Simulation summary

lead iron tin oxide (Pb3Fe10SnO20) in C2/m, monoclinic
functional: r2SCAN+U
shear modulus: 36 GPa
Young's modulus (Y): 96 GPa